DFT results

formula	space group	functional	average distance from the H site to the atoms in its nearest-neighbour shell [Å]
BaLaH5	C2/c, monoclinic	HSE	2.738
In2TiH6	C2/m, monoclinic	r²SCAN+rVV10	1.865